DFT results

compound	case	theory	remark	log10 of the unimolecular rate constant in s⁻¹ at 25 °C, adsorbed state to transition state	log10 of the unimolecular rate constant in s⁻¹ at 250 °C, adsorbed state to transition state	log10 of the unimolecular rate constant in s⁻¹ at 600 °C, adsorbed state to transition state
Si(100)-(2×1), with one H on each dimer atom	etch step (*Ge)2(*SiH)SiF + HF(g) + H2O(g) → (*Ge)2SiF2 + *SiH2 + H2O(g) (HF breaking the Si-Si dimer bond, with H2O as the proton's relay; Ge in place of two of the site's Si neighbours), 1.18 nm² cell	transition-state theory on HSE06-D3(BJ)//r²SCAN+rVV10	r2SCAN+rVV10 missed its lab check on barriers	-6.1	1.3	5.1
α-cristobalite SiO2(101) with 4.9 single Si-OH groups per nm²	etch step (*CH2)2(*O)SiF + HF(g) + H2O(g) → (*CH2)(*O)SiF2 + *CH3 + H2O(g) (HF breaking the Si-C back bond, with H2O as the proton's relay; CH2 in place of two of the site's O neighbours), 1.63 nm^2 surface supercell	transition-state theory on RPBE//r²SCAN+rVV10	r2SCAN+rVV10 missed its lab check on barriers	-29.5	-11.8	-2.3